First-principles data

formula, system, functional, remark, "EB(Co 2p3/2) (EF = 0, calibrated to one experimental line) [eV]"
clean Co(0001) surface, "surface Co atom (bonded to H and 9 Co, and to S of the adsorbate; 0.1 Å above the adsorbate-free surface's top heavy atom) beside the adsorbed product of the step EtSH → SEt* + H* (EtSH dissociates at a bond to H), surface coverage 1.19 nm⁻²", PBEsol ΔSCF on r2SCAN+rVV10 geometries, "its lab check passed, but had no case like this; its calibration, in a metal, may not carry over; the product may have lower forms; about the mean of a spin-split line", 778.24
"bare CoSi2(111), ending in a Si-Co-Si trilayer", "surface Co atom (bonded to 7 Si, and to Ge of the adsorbate; 0.4 Å below the adsorbate-free surface's top heavy atom) beside reacted GeCl4 (split into Cl3Ge (on Co and Si) and Cl (on Co and Si)), coverage 0.91 per nm²", RPBE ΔSCF on r2SCAN+rVV10 geometries, "its lab check passed, but had no case like this; its calibration, in a metal, may not carry over; other products may be lower", 778.73